Computed values

## monoclinic O2Zr (P21/c), Cl-vacancy pair (Cl_{O}–V_{O}), charge -2, spin 1/2, on the O site with 4 Zr at a mean 2.21 Å and the O site with 3 Zr at a mean 2.09 Å, about C1 symmetry, nucleus: Zr with 6 O at 2.08 to 2.28 Å, 3.28 Å from the atom with the most spin
r2SCAN on HSE06 geometries results
remark: hardly checked against measurements for such a metal; much of the isotropic part may be the PAW potential's error; the isotropic part is numerically unsure by about 3 MHz; the orbital term is left out, and may be large; the isotropic part lacks core polarization; in a test radical the isotropic part was over 25% off the all-electron value
isotropic ⁹¹Zr hyperfine coupling a: -2.79 MHz